Computed values

Q: What does DD-RSH-CAM give for a nickel-on-yttrium substitution (Ni(Y)) in orthorhombic yttrium(III) fluoride (space group Pnma) (remark: this charge state isn't settled)?
A: The Ni–F nearest-neighbour bond length for charge -1 is 1.96 Å, the magnitude of the Ni displacement from its lattice site for defect charge -1 is 0.51 Å, the Ni–F nearest-neighbour bond length for charge -2 is 2.07 Å, the magnitude of the Ni displacement from its lattice site for defect charge -2 is 0.78 Å, the Ni–F nearest-neighbour bond length for charge -3 is 1.91 Å and the magnitude of the Ni displacement from its lattice site for defect charge -3 is 1.41 Å.